Calculated properties

We ran DFT (PBEsol) on a (010) film of actinium lanthanum sulfide (AcLaS₄) (thickness t ≈ 8 Å (ordered-cell indices), Lu substitution at the outermost Ac sites) and found that its electron affinity is 3.57 eV. When the (100) surface of RaAgSF (P4/nmm) (4.3 Å film) is calculated with HISS+SOC, the electron affinity is 2.46 eV.